DFT results

Within r2SCAN on r2SCAN+rVV10 geometries, a free-standing (100) slab of polar orthorhombic (Pca21) Hf0.5Zr0.5O2 with 6 cation layers (polar c axis, alternate Hf and Zr layers, 1 × 2 in-plane cell, bare surfaces, 1 Be-for-Hf substitution and 1 O vacancy per 51 Å² cell, dopants in the outermost cation plane at the face that had the lower vacuum level before doping) (remark: the same calculation in r2SCAN+rVV10 missed its lab check; the doped film is only metastable with the dopants in the middle; includes a rearrangement of a face with the dopants in the middle) is found to have a ΔE_seg(Be) relative to the middle of the film, < 0 if favorable of -2.930 eV per Be.